Task: estimate the HSE06 result for Mo migration by the interstitial mechanism in GaAs (zinc-blende, charge 0) (remark: If the spin changes on the way, to 4 unpaired electrons, the barrier in r2SCAN could be as low as 1.26 eV; If the spin changes on the way, to 4 unpaired electrons, the barrier in HSE06 could be as low as 1.27 eV; If the spin changes on the way, to 2 unpaired electrons, the barrier in r2SCAN in the smaller cell could be as low as 1.69 eV).
Answer: migration barrier (in all three dimensions) 2.16 eV

Q: What does HSE06 give for Cr_i diffusion in zinc(II) sulfide (F-43m) (zinc-blende, 1+ charge state, unpaired electrons: 5)?
A: The migration barrier (in all three dimensions) is 0.57 eV.

Task: estimate the RPA+ on HSE06's orbitals result for F migration by the interstitial mechanism in Ga2O3 (β-phase, charge -1) (remark: this method missed its lab check).
Answer: migration barrier (along [0 1 0]) 0.58 eV

Task: estimate the r2SCAN result for K_i diffusion in carbon (Fd-3m) (diamond-cubic, 1+ charge state).
Answer: migration barrier (in all three dimensions) 2.43 eV